First-principles data

At the r²SCAN+U level, the (011) surface of Y16TaMo15O48 (P-1) shows a surface energy γ of 1.44 J/m².

At the r²SCAN level, NaZnP (P4/nmm) shows a shear elastic modulus of 30 GPa and a Young's modulus of elasticity of 75 GPa.

According to HSE, AgCuAl2Te4 (I-4) has a calculated lowest direct bandgap of 2.13 eV and a calculated Eg^SOC of 1.91 eV.

At the r²SCAN+rVV10 level, YbAuSn (P-6m2) shows a B0 of 78 GPa.